{"formula": "magnesium silicon nitride", "sg": "P6̄m2, no. 187", "xc": "MACE-MPA-0 (machine-learned potential)", "formation enthalpy [eV/atom]": -0.54}
{"formula": "YSc4InN6", "sg": "C2/m", "xc": "DFT-PBE", "remark": "doubtful: it includes the strain energy of another functional's geometry", "formation enthalpy [eV/atom]": -1.46}